DFT results

We ran DFT (LDA) on a neutral Si-on-Pd antisite defect (Si(Pd)) in CoPdSi (P4/nmm, no. 129) (24-atom supercell) and found that its density of states within about 0.4 eV of the Fermi level is 0.656 states/eV per atom.